Q: What does DFT (LDA) give for AlN, layered hexagonal, buckling suppressed by constraint, cation-site dopants Mg (8.33%) and Ti (8.33%) (clamped to the wurtzite phase's (0001) plane at -1% biaxial strain, one quasi-random Al40Mg4Ti4N48 cell) (remark: not checked against measurements)?
A: The lattice constant a is 3.100 Å and the c-axis length is 4.400 Å.

Task: estimate the G0W0@ωB97X-D3(BJ)//ωB97X-D3(BJ) result for gaseous Se(OH)(OiPr) (name: hydroxo(isopropoxo)selenium).
Answer: vertical ionization energy from occupied level 13 (counted from the HOMO, degenerate levels as one) 19.5 eV

Task: estimate the DFT-PBEsol result for wurtzite Al0.67Sc0.33N with substitutional Hf (2.08% of cations) and substitutional C (2.08% of anions) (stress-free, one quasi-random Al31Sc16HfCN47 cell, uniform polarization reversal through the layered hexagonal structure) (remark: the same calculation in r2SCAN+rVV10 missed its lab check; real films switch at far lower fields).
Answer: theoretical intrinsic coercivity from the steepest slope of the polarization-reversal path, forward 8.4 MV/cm and backward-switching intrinsic Ec, from the steepest gradient of the energy–polarization path 7.5 MV/cm

Task: estimate the r²SCAN on HSE06 geometries result for the P–P complex (PSi–PGe) in zinc-blende SiGe (F-43m) (an ordered alloy, charge +1, spin 1/2, about C3v symmetry, nucleus: Si with 1 P at 2.30 Å and 3 Ge at 2.40 to 2.42 Å, 4.03 Å from the atom with the most spin, mean of 3 alike).
Answer: atomic spin population (Voronoi partitioning) 0.016 electrons

Task: estimate the DFT-r2SCAN result for vanadium (V) (Im-3m) (in tension along [100], other stresses relaxed).
Answer: lowest phonon frequency at 5% tensile strain (small-supercell wavevectors, translational modes excluded, negative if imaginary) 2.38 THz

Task: estimate the HSE06 on r²SCAN geometries result for phosphorus on the carbon sublattice at the C-core 90° Shockley partial dislocation in silicon carbide (SiC) (F-43m) (Burgers vector 1/6⟨112⟩, line along ⟨110⟩, glide plane (111), core structure: glide set, with the double-period reconstruction, one defect per 12.3 Å of line) (remark: the same calculation in r2SCAN missed its lab check in Si).
Answer: binding energy to the dislocation (positive = attractive) at a Fermi level 0.55 eV above the VBM 1.79 eV and binding energy to the dislocation (positive = attractive) at a Fermi level 2.23 eV above the VBM 1.79 eV

Q: What does binary-encounter-Bethe (BEB) theory on G0W0 levels//ωB97X-D3(BJ) give for gaseous PtBr2 (name: platinum dibromide) (remark: not checked against measurements)?
A: The peak electron-impact total ionization cross section (TICS) is 14.7 Å² and the electron energy at the ionization cross section maximum is 66 eV.

Q: What does r²SCAN+rVV10 give for wz-Al0.75Sc0.25N with O impurities on 6.25% of anion lattice sites, compensated by vacancies on 2.08% of cation lattice sites ((0001) film at -1% biaxial strain, one quasi-random Al35Sc12N45O3 cell, lowest unconstrained path found for polarization reversal in 48 formula units) (remark: not checked against measurements)?
A: The energy barrier for polarization reversal is 73.0 meV per formula unit.

Task: estimate the transition-state theory on rev-vdW-DF2 on r²SCAN+rVV10 geometries result for one H2 molecule in non-crystalline ZnSnO3 (remark: not checked against measurements; a learned potential made the glass; for the intact gas, which may also react with the glass; uncertain by an order of magnitude or more; a real film may be far more permeable; in some cells one of the path's saddles is unconfirmed, so the barrier may be too low, or a lower path may be missing, or the gas reacts beyond the saddle, or the energy may include a settling of the glass).
Answer: log10 permeability in mol/(m s Pa) at 25 °C (dilute-gas limit, median of 3 cells) -44.9, log10 permeability in mol/(m s Pa) at 200 °C (dilute-gas limit, median of 3 cells) -33.4 and log10 permeability in mol/(m s Pa) at 400 °C (dilute-gas limit, median of 3 cells) -27.6

Task: estimate the DD-r²SCAN result for Tc on Zr's site in monoclinic ZrO2 (P21/c) (net spin 2 μB at charge -3 and 1 μB at charge -4, in a metastable form at charge -4) (remark: one charge is never the lowest (negative U); the spin is unsure; such values missed their lab check).
Answer: Franck–Condon relaxation energy in charge state -3 after a vertical transition from charge state -4 1.42 eV, Huang–Rhys S of the final charge state -3 after a vertical transition at the geometry of charge state -4 45, effective mode energy in charge state -3, one-dimensional -3/-4 configuration coordinate 27 meV and effective mode energy in charge state -4, one-dimensional -3/-4 configuration coordinate 27 meV

Q: What does DFT-HSE06 give for the B–B complex (BAl–BAl) in aluminum nitride (AlN) (charge +1, spin 1/2, about C1 symmetry, nucleus: Al with 4 N at 1.88 to 1.93 Å, 4.29 Å from the atom with the most spin) (remark: the isotropic part lacks core polarization)?
A: The isotropic hyperfine parameter a for ²⁷Al is 15.7 MHz and the axial part b of the aluminum-27 hyperfine interaction (A∥ = A_iso + 2b) is 2.75 MHz.

Q: What does r²SCAN ΔSCF on r²SCAN+rVV10 geometries give for a Ta atom (bonded to 4 N, and to O of the surface) of intact adsorbed Ta(NtBu)(NEt2)3 on OH-terminated amorphous Al2O3 (7.2 OH nm⁻²) (coverage 0.45 per nm²) (remark: not checked against measurements; one small patch, and a learned potential made the glass; the surface is metastable, as it has a lower form; at best metastable, as a reacted form is lower; less sure for a transition metal in a compound)?
A: The core-level Ta 4f7/2 binding-energy shift (relative to Ta bonded to 4 N in gaseous Ta(NtBu)(NEt2)3) is -0.08 eV, the initial-state part of the Ta 4f7/2 shift (relative to Ta bonded to 4 N in gaseous Ta(NtBu)(NEt2)3) is 0.61 eV and the final-state (screening) part of the Ta 4f7/2 shift (relative to Ta bonded to 4 N in gaseous Ta(NtBu)(NEt2)3) is -0.69 eV.

Q: What does HISS give for N substituting for O, with H added, near the a-Al2O3/a-InGa3Zn2O8 interface (0.2 Å into the amorphous InGa3Zn2O8 from interface 1) (remark: one site in one model; shallow levels aren't counted; the passivant doesn't stay bonded at the defect; includes a wider rearrangement of the stack; a more oxidized form may be more stable; its depth differs with its charge)?
A: The stable charge state q at EF = EV (amorphous InGa3Zn2O8) is 6 e and the defect charge state with the Fermi level at the conduction band edge of amorphous InGa3Zn2O8 is 0.00 e.

Q: What does HSE06 on r²SCAN geometries give for the perfect dislocation of pure screw character in aluminum arsenide (AlAs) (F-43m) (Burgers vector 1/2⟨110⟩, line along ⟨110⟩, core structure: glide set, reconstructed with a double period, dipole array with cores 20 Å apart) (remark: not checked against measurements)?
A: The dislocation line energy (core + elastic) is 0.826 eV/Å.

Task: estimate the DFT-r2SCAN result for Al-site Cu (CuAl) in InAl3As4 (P-43m) (an ordered alloy).
Answer: dNN(Cu–As) at q = -1 2.41 Å, Cu displacement from the ideal lattice site, charge state -1 0.01 Å, dNN(Cu–As) at q = -2 2.39 Å and Cu displacement from the ideal lattice site, charge state -2 0.01 Å

Q: What does DFT-r2SCAN give for a Zn atom (bonded to 4 O at 1.93 to 2.20 Å) in indium zinc oxide (amorphous, 1 In per 5 Zn) (defect-free, quenched sample 5) (remark: such values missed their lab check; a learned potential made the glass; the sign means little, as η is near 1)?
A: The ⁶⁷Zn C_Q is 27.8 MHz and the EFG asymmetry parameter η is 0.94.

Q: What does r²SCAN ΔSCF on r²SCAN+rVV10 geometries give for an F atom (in F3S, which has no bond to the surface; bonded to S; F-S 1.58 Å; one of 2 alike) of reacted SF6 (split into F3S (with no bond to the surface) and 3 × F (on Al)) on clean Al(111) (coverage 0.91 per nm²) (remark: not checked against measurements; other products may be lower)?
A: The F 1s BE shift, initial-state part (adsorbate-free surface WF added, reference: F bonded to S in gas-phase SF6) is -0.54 eV.

Q: What does ωB97M-V//ωB97X-D3(BJ) give for the reaction Ru(C2H5)(C5H5)(CO)2 + BCl3 → RuCl(C5H5)(CO)2 + BCl2CH2CH3 in the gas phase?
A: The κ_Eckart (highest TS, 100 °C) is 1, the κ_Eckart (highest TS, 200 °C) is 1, the κ_Eckart (highest TS, 300 °C) is 1 and the κ_Eckart (highest TS, 400 °C) is 1.

Q: What does rev-vdW-DF2 give for H on RuAl(100), Al-terminated and precovered with 16.7 H adatoms/nm² (1.07 nm² cell) (remark: the layer rearranges into a higher form than its reference, and a lower one may exist)?
A: The nearest surface Al distance from adsorbate H is 1.60 Å.

Q: What does r²SCAN-D4//ωB97X-D3(BJ) give for the bimolecular gas-phase exchange RuCl4 + GeH4 → RuHCl3 + GeH3Cl (remark: not checked against measurements; a ground state's spin is unsure)?
A: The enthalpy change from reactants to products at 298 K is -34.9 kJ/mol.

Task: estimate the r²SCAN+rVV10 result for non-polar orthorhombic (Pbcn) HfO2 with uncompensated vacancies on 1.56% of the O sites (clamped to the polar phase's (001) plane at 0% biaxial strain, in its own lowest orientation, Hf32O63 cell) (remark: not checked against measurements).
Answer: pseudocubic short-axis length 5.017 Å, middle pseudocubic lattice parameter 5.230 Å and pseudocubic long-axis length 5.600 Å

Q: What does r²SCAN+rVV10 give for a parallel bilayer of boron phosphide midway between Ab Bc and Ab Ca stacking (sites lettered from the bottom, anions in capitals) (remark: not checked against measurements)?
A: The energy relative to Ab Bc stacking is 8.21 meV per unit cell and the interlayer spacing d (between the facing atomic planes) is 3.804 Å.

Task: estimate the r²SCAN+rVV10 result for the reaction Hf* + 4 F* + 4 HBr(g) → HfBr4(g) + 4 HF(g) at the added Hf atom (originally bonded to 6 F) on HfF4(100) plus one HfF4 unit (1.52 nm² cell) (remark: this method missed its lab check on which materials etch).
Answer: overall reaction energy, normalized per atom removed 2.87 eV

Task: estimate the r²SCAN-D4//ωB97X-D3(BJ) result for the gas-phase abstraction Al(CH3CH(CH3)O)(CH3)2 + F → Al(CH3CH(CH3)O)(CH2)(CH3) + HF (remark: the same calculation in ωB97M-V missed its lab check on activation energies; the saddle lies below the separated products).
Answer: enthalpy of activation at 298 K (doublet pathway, from separated reactants) -203.1 kJ/mol